First-principles data

Compound & System & Theory & Remark & Result \\
\hline
polar orthorhombic (Pca21) HfO2 with Ca on 3.12% of the cation sites and Mo on 3.12% of the cation sites & stress-free, one quasi-random Hf30CaMoO64 cell, single domain, axis 1 the long one and 3 along the polarization as counted from fluorite & DFT-HSE06 & not checked against measurements & elastic stiffness coefficient c11 (Voigt notation) 302 GPa; elastic stiffness coefficient c22 (Voigt notation) 394 GPa; elastic stiffness coefficient c33 (Voigt notation) 388 GPa; elastic stiffness coefficient c23 (Voigt notation) 121 GPa; elastic stiffness coefficient c13 (Voigt notation) 79 GPa; elastic stiffness coefficient c12 (Voigt notation) 111 GPa \\
wurtzite ZnS with Ca on 4.17% of the cation sites & stress-free, one quasi-random Zn46Ca2S48 cell, single domain & DFT-r2SCAN & not checked against measurements & elastic stiffness coefficient c11 (Voigt notation) 119 GPa; elastic stiffness coefficient c12 (Voigt notation) 58 GPa; elastic stiffness coefficient c13 (Voigt notation) 48 GPa; elastic stiffness coefficient c33 (Voigt notation) 134 GPa; elastic stiffness coefficient c44 (Voigt notation) 27 GPa \\
wurtzite ZnO with 8.33% Cd on the cation sublattice & (0001) film, +3% biaxial strain, one Zn44Cd4O48 SQS, single-domain & DFT-r2SCAN & not checked against measurements & elastic stiffness coefficient c11 (Voigt notation) 192 GPa; elastic stiffness coefficient c12 (Voigt notation) 110 GPa; elastic stiffness coefficient c13 (Voigt notation) 101 GPa; elastic stiffness coefficient c33 (Voigt notation) 149 GPa; elastic stiffness coefficient c44 (Voigt notation) 42 GPa \\
polar orthorhombic (Pca21) HfO2 with La on 12.5% of the cation sites and Mo on 6.25% of the cation sites & 0 GPa, Hf26La4Mo2O64 quasirandom supercell, single configuration, single domain, 1-axis on the long axis, 3-axis on the polarization vector as defined from cubic fluorite & DFT-HSE06 & not checked against measurements & elastic stiffness coefficient c11 (Voigt notation) 136 GPa; elastic stiffness coefficient c22 (Voigt notation) 314 GPa; elastic stiffness coefficient c33 (Voigt notation) 313 GPa; elastic stiffness coefficient c23 (Voigt notation) 100 GPa; elastic stiffness coefficient c13 (Voigt notation) 23 GPa; elastic stiffness coefficient c12 (Voigt notation) 57 GPa \\
polar orthorhombic (Pca21) ZrO2 with Sn on 6.25% of the cation sites & (111) film at -2% biaxial strain, one quasi-random Zr30Sn2O64 cell, single domain, axis 1 the long one and 3 along the polarization as counted from fluorite & DFT-r2SCAN & not checked against measurements & elastic stiffness coefficient c11 (Voigt notation) 388 GPa; elastic stiffness coefficient c22 (Voigt notation) 394 GPa; elastic stiffness coefficient c33 (Voigt notation) 376 GPa; elastic stiffness coefficient c23 (Voigt notation) 129 GPa; elastic stiffness coefficient c13 (Voigt notation) 115 GPa; elastic stiffness coefficient c12 (Voigt notation) 158 GPa \\
polar orthorhombic (Pca21) Hf0.5Zr0.5O2 with Ga on 6.25% of the cation sites and P on 6.25% of the cation sites & 0 GPa, Hf14Zr14Ga2P2O64 quasirandom supercell, single configuration, single domain, 1-axis on the long axis, 3-axis on the polarization vector as defined from cubic fluorite & DFT-HSE06 & not checked against measurements & elastic stiffness coefficient c11 (Voigt notation) 246 GPa; elastic stiffness coefficient c22 (Voigt notation) 322 GPa; elastic stiffness coefficient c33 (Voigt notation) 334 GPa; elastic stiffness coefficient c23 (Voigt notation) 125 GPa; elastic stiffness coefficient c13 (Voigt notation) 86 GPa; elastic stiffness coefficient c12 (Voigt notation) 90 GPa \\